CaCu2Si in R3m by DFT-r2SCAN → Bader volume averaged over Ca sites 15.0 Å³, Bader volume averaged over Cu sites 18.0 Å³, Bader volume averaged over Si sites 22.3 Å³
tetragonal Ba₂LaF₈ in I4/mmm, tetragonal by DFT-r2SCAN → Bader volume averaged over Ba sites 22.1 Å³, Bader volume averaged over La sites 17.5 Å³, Bader volume averaged over F sites 13.5 Å³
orthorhombic SrPb₂S₃ in Immm, orthorhombic by r2SCAN+rVV10 → Bader volume averaged over Sr sites 18.7 Å³, Bader volume averaged over Pb sites 24.7 Å³, Bader volume averaged over S sites 30.6 Å³
rhombohedral (NH₄)₄Rh(NO₃)Cl₆ in R32, rhombohedral by r2SCAN+rVV10 → Bader volume averaged over Rh sites 13.2 Å³, Bader volume averaged over O sites 15.6 Å³, Bader volume averaged over N sites 12.6 Å³, Bader volume averaged over H sites 2.7 Å³, Bader volume averaged over Cl sites 27.3 Å³